According to r2SCAN, Ti29N31 (space group P-1) has a volume per atom of 9.7 Å^3/atom.

According to r2SCAN, NaLa2CoO6 (space group P21/c, No. 14) has a volume per atom of 12.4 Å^3/atom.